{"compound": "Ba2GeO4", "space_group": "I4/mmm", "system": "+2% uniaxial strain along [001]", "method": "TASK", "calculated minimum vertical band gap [eV]": 4.395}
{"compound": "zincblende ZnO", "system": "+1.2% uniaxial strain parallel to [001]", "method": "HSE06", "calculated minimum vertical band gap [eV]": 2.359, "E(ε) − E(0) [meV per atom]": 0.351, "axial stress under uniaxial loading (tensile positive) [GPa]": 0.806, "experiment": "unstrained ZnO (zinc blende, F-43m): band gap 3.27 eV"}
{"compound": "ordered Mg0.5Hg0.5S", "space_group": "#156", "method": "HSE06", "calculated minimum vertical band gap [eV]": 1.626}
{"compound": "Ca3Se2Te", "space_group": "P-3m1", "system": "at 3 GPa", "method": "TASK", "calculated minimum vertical band gap [eV]": 3.461}
{"compound": "Ga4InSb5", "space_group": "Imm2", "method": "HSE06", "calculated minimum vertical band gap [eV]": 0.552, "harmonic mean of the directional hole effective masses [m₀]": 0.080}
{"compound": "ZnGaAlS4", "space_group": "#82", "method": "HSE06", "calculated minimum vertical band gap [eV]": 4.073}
{"compound": "LiCaBN2", "space_group": "#119", "method": "sX-LDA", "calculated minimum vertical band gap [eV]": 3.149}
{"compound": "RbBrF2", "space_group": "#194", "system": "-2% (0001) biaxial strain", "method": "HSE06", "calculated minimum vertical band gap [eV]": 4.526, "E(ε) − E(0) [meV per atom]": 1.259, "half-trace of the in-plane stress tensor (compression negative) [GPa]": -0.370}
{"compound": "Li2H4O2BrI", "space_group": "Pmm2", "method": "HSE06", "calculated minimum vertical band gap [eV]": 4.941}
{"compound": "Cu2HgSnSTe3", "space_group": "#8", "system": "at 3 GPa", "method": "HSEsol", "remark": "doubtful", "calculated minimum vertical band gap [eV]": 0.568}
{"compound": "BaSrAsI", "space_group": "#160", "method": "rSCAN", "calculated minimum vertical band gap [eV]": 1.711}
{"compound": "MgGeP2", "space_group": "I-42d", "method": "WC", "calculated minimum vertical band gap [eV]": 1.334, "experiment": "MgGeP2 (sphalerite, F-43m): band gap 2.0 eV"}